InSb, (010)-oriented slab, thickness ≈ 9 Å by DFT (LDA) -> lattice parameter a 3.111 Å, unit-cell parameter b 5.814 Å, mean distance to the closest neighbouring atom 2.954 Å, thickness d from the bottommost to the topmost atom 5.879 Å
GaAlN2 (P3m1), C substituting for N (site 5 of 8), 12.5% C by MS2 (remark: doubtful) -> total spin moment per cell 0.234 μB, maximum local spin moment 0.074 μB